DD-PBE0 on r2SCAN+rVV10 geometries gives rutile TiO2 with 1 Ga for Ti and 1 V for Ti in 16 formula units (lowest arrangement found, stress-free, space group Cm) (remark: not checked against measurements) a calculated bandgap energy of 2.73 eV.
HSE06 on r2SCAN+rVV10 geometries gives Pca2₁ Hf$_{0.5}$Zr$_{0.5}$O$_{2}$ with 3.12% Sr on cation sites, compensated by vacancies on 1.56% of O sites ((111) layer, -3% biaxial strain, one quasi-random Zr$_{16}$Hf$_{15}$SrO$_{63}$ structure, lowest polarization-inversion path found with no constraint on the path, 32 formula units) a calculated bandgap energy (at the transition state) of 5.25 eV.